{"formula": "CaNiO2Cl", "sg": "Cmcm, #63", "xc": "r2SCAN+U", "formation energy [eV/atom]": -1.9}